First-principles data

Calculations on a (11-1) slab of Ag2HgSiSeS3 (Cm) with r2SCAN meta-GGA (remark: perhaps lowered by a distortion) yield a surface formation energy of 0.32 J m-2.
With optB86b-vdW, we obtain for AlGeTe (R-3m) a ρ of 4.43 g cm⁻³ and a signed distance to the hull of all other phases (positive above) of -29 meV atom⁻¹.
With r2SCAN meta-GGA, we obtain for Hf3Ni7 (P-1) a ρ of 11.82 g cm⁻³, a signed distance to the hull of all other phases (positive above) of 39 meV atom⁻¹, a cohesive energy of 5.63 eV atom⁻¹ and a density of states at the Fermi energy of 0.60 per eV per atom.
Calculations on MgInGaO4 (R3m) with r2SCAN meta-GGA yield a total magnetic moment per atom of 0.00 μ_B/atom.
With r2SCAN+rVV10, we obtain for bismuth scandium oxide (R3c) a shear modulus G of 44 GPa and an elastic modulus (E) of 116 GPa.
With r2SCAN meta-GGA, we obtain for a (010) slab of CuNbO3 (C2/m) a surface formation energy of 0.81 J m-2.
Calculations on Mn5GeSi2 (Amm2) with PBEsol+DMFT at 600 K with a fixed double counting, paramagnetic yield a DMFT-calculated electronic gap of the paramagnet of 0.0 eV, a largest single-axis instantaneous local moment from dynamical mean-field theory of 3.21 Bohr magnetons and a maximum persistent local magnetic moment along one axis in the paramagnetic state (DMFT) of 2.90 Bohr magnetons.
With r2SCAN meta-GGA, we obtain for Ta2V3Si (P63/mmc) an enthalpy of formation of -0.37 eV atom⁻¹.
Calculations on CsCo3O6 (C2/m) with r2SCAN+U yield a ρ of 4.65 g cm⁻³ and a signed distance to the hull of all other phases (positive above) of -2 meV atom⁻¹.
With r2SCAN+rVV10, we obtain for a (001) slab of Sb3Se4 (C2/m) a surface formation energy of 0.14 J m-2.
With HSE06 hybrid DFT, we obtain for Sr2OI2 (Ibam) a calculated VBM–CBM gap of 4.42 eV.
With r2SCAN meta-GGA, we obtain for Co2Al3 (I4/mmm) a minimum directional plasma frequency of 1.48 eV, a maximum plasma frequency over all directions of 4.43 eV, an ωp,a of 4.43 eV, a plasma frequency along the b axis of 4.43 eV, an intraband plasma frequency for c-axis polarisation of 1.48 eV and a √⟨v_F²⟩ of 5.06 10⁵ m/s.